Interstitial Au in diamond cubic Si (Fd-3m) (charge 0, spin 1/2, about Td symmetry, nucleus: Si with 4 Si at 2.35 to 2.44 Å and 1 Au at 2.77 Å, 2.77 Å from the atom with the most spin, mean of 6 alike) was studied in r²SCAN on HSE06 geometries (remark: this charge is never the stable one; probably depends on the cell's size), where its net spin on the atom (in its Voronoi cell) equals 0.012 electrons.
Within r²SCAN on HSE06 geometries, an O–vacancy defect pair (O_C–V_Si) in 3C-carborundum (F4̄3m) (3C polytype, charge 0, spin 1, about C3v symmetry, nucleus: C with 4 Si at 1.88 to 1.91 Å, 2.98 Å from the atom with the most spin, mean of 6 alike) is found to have a net spin on the atom (in its Voronoi cell) of 0.032 electrons.